Simulation summary

SrMnSnS4 (Fdd2) / PBEsol+DMFT at 600 K / magnetic-ion share of the DOS at whichever edge of that gap has the smaller share: 2 %